Simulation summary

Bi1 Fr1 Na2(010) in Pmmn, film thickness 7.6 Å by hybrid DFT (HSE06) => calculated minimum direct band gap 0.537 eV
Cl2 Nb1 Se2 in P-1 by HSE12s => calculated minimum direct band gap 2.005 eV
Ag1 Ga1 Mg2 S4(100) in I-42m, film thickness 8.5 Å by hybrid DFT (HSE06) => calculated minimum direct band gap 2.705 eV
Sb1 Sc1 Te1(100) in I4/mmm, film thickness 4.1 Å by hybrid DFT (HSE06) => calculated minimum direct band gap 1.301 eV
Ba1 La2 O6 Sn1 in P21/c by DFT (r2SCAN) => calculated minimum direct band gap 4.394 eV
As1 Ba1 H1 Mg1(101) in P4/nmm, film thickness 11.9 Å by r2SCAN+D3(BJ) => calculated minimum direct band gap 1.892 eV
Cd5 S4 Se1(100) in I-4, film thickness 18.6 Å by HISS+SOC => calculated minimum direct band gap 2.086 eV
Ba1 Bi2 O4 in C2/m, two-dimensional (2D) nanosheet, N = 2 layers by HSE06+D3(BJ) => calculated minimum direct band gap 3.852 eV
lithium antimonate(11-20) in R-3c, film thickness 7.8 Å by hybrid DFT (HSE06) => calculated minimum direct band gap 2.824 eV
Lu1 Na1 Se2(11-20) in R-3m, film thickness 10.0 Å by sX-LDA => calculated minimum direct band gap 2.211 eV
LaBiO2Se in P21/m, (010) surface, 8.1 Å film by hybrid DFT (HSE06) => calculated minimum direct band gap 3.151 eV
InRhBr6 in C2 by vdW-DF-cx => calculated minimum direct band gap 1.522 eV